Simulation summary

Formula	Case	Theory	Remark	Ground-state QTAIM charge of Hf [e]	Bader charge on Hf in the core-hole state, including the charge of the hole [e]
clean monoclinic HfO$_{2}$(001) surface	surface Hf atom (bonded to 5 O, and to S of the adsorbate; 0.8 Å below the adsorbate-free surface's top heavy atom) beside intact adsorbed H2S, adsorbed at an areal density of 0.95/nm²	r2SCAN on r2SCAN+rVV10 geometries	the surface is metastable, as it has a lower form; at best metastable, as a reacted form is lower	2.57	2.68